First-principles data

With r2SCAN, we obtain for Dy2O2Te (C2/c, No. 15) an energy of formation of -3.30 eV per atom.
Calculations on Tl4SrHgS4 (R-3m) with r2SCAN+rVV10 yield an energy of formation of -0.75 eV per atom.
Calculations on SrPd2P2 (I4/mmm, No. 139) with r2SCAN yield an energy of formation of -0.90 eV per atom.
With optB86b-vdW, we obtain for WI2F6 (C2/m) an energy of formation of -2.13 eV per atom.
With r2SCAN+rVV10, we obtain for NaGe6As6 (C2/m, No. 12) an energy of formation of -0.10 eV per atom.
With r2SCAN, we obtain for Co3RhGe4 (R3, No. 146) an energy of formation of -0.11 eV per atom.
Calculations on α-MoSi2 (I4/mmm, No. 139) with r2SCAN yield an energy of formation of -0.47 eV per atom. Experiment gives it a formation enthalpy of -31.48 kcal/mol (298 K).
With r2SCAN, we obtain for KCrSbO6 (P2/c) an energy of formation of -1.77 eV per atom.
With r2SCAN, we obtain for Li2TlSn (Fm-3m, No. 225) an energy of formation of -0.29 eV per atom.
Calculations on TlOBr (Pmmn, No. 59) with r2SCAN+rVV10 yield an energy of formation of -0.73 eV per atom.
With r2SCAN+rVV10, we obtain for CaBeSiO4 (I-4, No. 82) an energy of formation of -3.22 eV per atom.
Calculations on SrMgBiSb (P4/nmm) with r2SCAN yield an energy of formation of -0.82 eV per atom.